DFT results

compound  system  method  remark  result
V_As+H near the interface of Al₂O₃ and Ga-terminated GaAs(001)  1.7 Å into the GaAs from interface 1, its upper cation-terminated (001) face against Al₂O₃  r2SCAN  one site in one model; the defect moves or rebonds away from this site; includes a wider rearrangement of the stack; its depth differs with its charge; not checked against measurements  Eb(H) at constant q = -2 (vs. free H atom, Eb > 0 means bound) 2.93 eV
C-for-O substitution with H introduced near the bixbyite In₂O₃(001)/amorphous Al₂O₃ heterointerface  site in bixbyite In₂O₃, depth 2.5 Å, origin at interface 1  HISS  one site in one model; includes a wider rearrangement of the stack; the passivant doesn't stay bonded at the defect; its depth differs with its charge; not checked against measurements  Eb(H) at constant q = +4 (vs. free H atom, Eb > 0 means bound) 1.49 eV; Eb(H) at constant q = +3 (vs. free H atom, Eb > 0 means bound) 4.29 eV